Cu2InAlO4 (space group P-6m2) (at 6 GPa) was studied in PBEsol, where its volume change equals -3.889 %.